Simulation summary

compound & case & method & remark & min. d(C–Ta), adsorbate C to surface Ta [angstrom] \\
\hline
benzene adsorbed on bare θ-TaN(0001), ending in Ta & coverage 1.12 per nm², intact & rev-vdW-DF2 & the surface is metastable, as it has a lower form & 2.36 \\